compound; space group; case; theory; remark; result
D022 TiAl3; I4/mmm; -; PBE; without LO-TO splitting; top zone-centre optical mode 342 1/cm
ScBiSb2Se2Te4; -; sheet, uniaxially strained by +3% along a shortest lattice vector; HSE06; doubtful; conduction band minimum below the vacuum level 4.67 eV